{"compound": "Ta4Mn6NiAu", "space_group": "P-3m1", "method": "r2SCAN", "remark": "doubtful: a missing or small moment may come from starting with too little spin, or none", "formation enthalpy [eV/atom]": 0.03}